* MgGaO(PO4) (space group C2/m): r2SCAN E_f -2.52 eV/atom
* BaMgI4 (space group I-4): r2SCAN+rVV10 E_f -1.50 eV/atom
* AcMnO3 (space group Imma): r2SCAN+U E_f -3.02 eV/atom
* CrTi3O6 (space group Ia-3): r2SCAN+U+rVV10 E_f -2.97 eV/atom
* Sc3Hf (space group P-6m2): PBE E_f 0.00 eV/atom
* Na2RuOsO6 (space group R-3): r2SCAN E_f -1.41 eV/atom
* InAlBr4 (space group I41/a): r2SCAN+rVV10 E_f -1.10 eV/atom
* Mn(OH)Cl (space group Pnma): r2SCAN+U+rVV10 E_f -1.58 eV/atom